First-principles data

compound  space group  theory  calculated electronic band gap [eV]
NaRhS2  R3m  HSE  2.0